{"formula": "TiI₄ adsorbed on hydroxylated monoclinic HfO₂(-111) with 2.3 × 10¹⁴ terminal and 2.3 × 10¹⁴ bridging OH per cm²", "case": "molecular adsorption, coverage 0.76 nm⁻²", "xc": "r2SCAN+rVV10", "remark": "a bond of the surface opens", "shortest I_ads–Hf_surf bond distance [Å]": 3.05, "shortest Ti_ads–O_surf bond distance [Å]": 1.74, "maximum change in I–Ti bond length upon adsorption [Å]": 0.290}